Calculated properties

When an O atom (neighbours Ga at 1.90 Å (which has 3 O), In at 2.21 Å (5 O), In at 2.35 Å (6 O), In at 2.41 Å (6 O); 2.64 Å from the defect) at interstitial H (charge -1; as H on metal; nearest metals Ga at 1.6 Å, Ga at 2.1 Å, Zn at 2.9 Å, Ga at 3.2 Å and Ga at 3.2 Å) in amorphous 2:1:2 indium-gallium-zinc oxide is calculated with LAK ΔSCF on r²SCAN geometries (remark: not checked against measurements; a learned potential made the glass; usually not the lowest form at this charge; without the cell's charged background, about 0.2 eV higher per unit of positive charge), the core-level O 1s binding-energy shift (relative to its element's mean in the defect-free film) is -0.11 eV. When an O atom (bonded to 2 In and 2 Zn; 2.88 Å from the defect) at interstitial H (charge -1; as H on metal; nearest metals Ga at 1.6 Å, Zn at 1.7 Å, Ga at 3.1 Å, Ga at 3.1 Å and Ga at 3.1 Å) in low-density a-InGaZnO₄ (ρ = 5.53 g/cm³) is calculated with r²SCAN (remark: not checked against measurements; a learned potential made the glass; usually not the lowest form at this charge; without the cell's charged background, about 0.2 eV higher per unit of positive charge; with the core hole its sign may differ), the initial-state O 1s binding-energy shift (relative to its element's mean in the defect-free film) is -0.05 eV and the initial-state O 1s binding-energy shift (relative to the same atom without the defect) is -0.09 eV.